compound  symmetry  measured  functional  computed band gap [eV]
ZnTe  P6<sub>3</sub>mc, no. 186  ZnTe (F-43m): band gap = 2.3 eV (300 K)  r2SCAN meta-GGA  1.79